Simulation summary

DFT-HSE06 predicts that Taᵢ in silicon (most stable geometry for each charge state) has a lowest principal value of the elastic dipole (positive if it expands the crystal) (charge 0) of 3.4 eV, a middle principal value of the elastic dipole (positive if it expands the crystal) (charge 0) of 3.4 eV and a highest principal value of the elastic dipole (positive if it expands the crystal) (charge 0) of 4.9 eV. r2SCAN-D4//ωB97X-D3(BJ) predicts that the gas-phase dissociative electron attachment e⁻ + RuCpEt(CO)2 → RuEt(CO)2⁻ + Cp (remark: not checked against measurements) has a thermochemical threshold energy at 0 K of 1.87 eV.